Computed values

When 2H-MoS2 (P63/mmc) with P on 2.08% of the S sites (7.7×10²⁰ cm⁻³) (bulk layered crystal, periodic array of neutral dopants, at the undoped r2SCAN+rVV10 lattice, no spin-orbit coupling) is calculated with TASK on r2SCAN+rVV10 geometries (remark: the same calculation in HSE06 missed its lab check), the optical effective mass (undoped host with as many holes in rigid bands) is 0.821 m_e and the unscreened plasma energy (undoped host with as many holes in rigid bands) is 1.14 eV.

When substitutional Si_(1−x)In_x (Fd-3m, x = 3.12%, [In] = 1.5×10²¹ cm⁻³) (regularly spaced neutral dopants, constrained to the pristine r2SCAN cell, no SO coupling) is calculated with DFT (r2SCAN) (remark: the same calculation in HSE06 missed its lab check), the optical effective mass (undoped host with as many holes in rigid bands) is 0.393 m_e and the unscreened plasma energy (undoped host with as many holes in rigid bands) is 2.33 eV.

When 2H-WS2 (P63/mmc) with Ta on 4.17% of the W sites (7.7×10²⁰ cm⁻³) (bulk layered crystal, periodic array of neutral dopants, at the undoped r2SCAN+rVV10 lattice, no spin-orbit coupling) is calculated with r2SCAN on r2SCAN+rVV10 geometries (remark: the same calculation in HSE06 missed its lab check), the optical effective mass (undoped host with as many holes in rigid bands) is 0.791 m_e and the unscreened plasma energy (undoped host with as many holes in rigid bands) is 1.16 eV.

When Sb-substituted 4H-SiC (P63mc, 2.78% of C atoms replaced, dopant density 1.3×10²¹ cm⁻³) (neutral dopant in a periodic supercell, hexagonal site with 4 Si neighbors, undoped r2SCAN lattice parameters, 3m site symmetry, without SOC) is calculated with LAK on r2SCAN geometries (remark: the same calculation in HSE06 missed its lab check; another form is close in energy, and other methods may prefer it), the optical effective mass (undoped host with as many electrons in rigid bands) is 0.456 m_e and the unscreened plasma energy (undoped host with as many electrons in rigid bands) is 2.02 eV.

We ran DFT (r2SCAN) on Fd-3m Si_(1−x)Al_x with x = 0.781% (3.9×10²⁰ substitutional Al atoms per cm³) (regularly spaced neutral dopants, constrained to the pristine r2SCAN cell, no SO coupling) (remark: the same calculation in HSE06 missed its lab check) and found that its optical effective mass (undoped host with as many holes in rigid bands) is 0.343 m_e and its unscreened plasma energy (undoped host with as many holes in rigid bands) is 1.25 eV.

We ran LAK on r2SCAN geometries on Si3Ge (P-4m2) with a substitutional Bi concentration of 7.5×10²⁰/cm³ (6.25% of Ge lattice sites) (ordered alloy, periodic dopants in charge state q = 0, undoped lattice parameters from r2SCAN, w/o SOC) (remark: the same calculation in HSE06 missed its lab check) and found that its optical effective mass (undoped host with as many electrons in rigid bands) is 0.456 m_e and its unscreened plasma energy (undoped host with as many electrons in rigid bands) is 1.51 eV.

We ran r2SCAN on r2SCAN+rVV10 geometries on 2H-MoSe2 (P63/mmc) with Ta on 4.17% of the Mo sites (6.7×10²⁰ cm⁻³) (bulk layered crystal, periodic array of neutral dopants, at the undoped r2SCAN+rVV10 lattice, no spin-orbit coupling) (remark: the same calculation in HSE06 missed its lab check; the sampled k-points may miss some valleys) and found that its optical effective mass (undoped host with as many holes in jellium) is 1.00 m_e and its unscreened plasma energy (undoped host with as many holes in jellium) is 0.961 eV.

We ran LAK on r2SCAN geometries on SiGe (space group F-43m) doped with 2.2×10²⁰ cm⁻³ P occupying 0.926% of the Ge sublattice (ordered alloy, periodic dopants in charge state q = 0, undoped lattice parameters from r2SCAN, w/o SOC) (remark: the same calculation in HSE06 missed its lab check) and found that its optical effective mass (undoped host with as many electrons in rigid bands) is 0.319 m_e and its unscreened plasma energy (undoped host with as many electrons in rigid bands) is 0.968 eV.